At the LAK + Landauer transport level, N at the symmetric Σ9 (221)[1-10] tilt GB in Cu (fcc) (interstitial, 2.61 solute atoms/nm²) (remark: the same calculation in r2SCAN missed its lab check on pure metals' clean boundaries) shows a change in specific resistance relative to the clean grain boundary of 0.378 fΩ m², an area-normalized resistance of 0.632 fΩ m², a mean electron reflectance of 41.8 % and a conductance per area from the Landauer formula of 0.6623 ×10¹⁵ S/m².

According to LAK + Landauer transport, the bcc Mo Σ7(321)[-111] symmetric tilt GB with S solute (interstitial, 5.38 solute atoms/nm²) (remark: the same calculation in r2SCAN missed its lab check on pure metals' clean boundaries; may not be converged) has a change in specific resistance relative to the clean grain boundary of 0.367 fΩ m², an area-normalized resistance of 1.17 fΩ m², a mean electron reflectance of 57.3 % and a conductance per area from the Landauer formula of 0.4898 ×10¹⁵ S/m².

At the PBEsol + Landauer transport level, the B-doped (10-13)[1-210] symmetric tilt grain boundary in hcp Ru (interstitial, 1.5 solute atoms/nm²) (remark: the same calculation in r2SCAN missed its lab check on pure metals' clean boundaries; may not be converged) shows a change in specific resistance relative to the clean grain boundary of 0.012 fΩ m², an area-normalized resistance of 0.332 fΩ m², a mean electron reflectance of 36.8 % and a conductance per area from the Landauer formula of 1.107 ×10¹⁵ S/m².